Calculated properties

Task: estimate the DFT-PBEsol result for Cu1 Rh1 Zr4 [Cmmm, orthorhombic].
Answer: elastic Debye temperature θ$_{D}$ 325.9 K

Q: What does DFT-r2SCAN give for Al5 Ni1 Ru4 [P4/mmm, tetragonal]?
A: The electron-phonon resistivity at 300 K is 11.1 micro-ohm cm.